Computed values

Pt(111) (clean surface), surface Pt atom (bonded to 9 Pt, and to Si of the adsorbate; 0.2 Å above the adsorbate-free surface's top heavy atom) beside the adsorbed product of the step SiHMe3 → SiMe3* + H*, at a coverage of 0.94/nm²; PBEsol ΔSCF on r2SCAN+rVV10 geometries (remark: its lab check passed, but had no case like this; the program warned about the relaxation's electronic state; the product may have lower forms); Pt 4f7/2 binding energy (referenced to the Fermi level, calibrated to one measured line): 71.27 eV; platinum 4f7/2 core-electron binding energy shift (ΔCEBE) from the same level in the substrate: 0.21 eV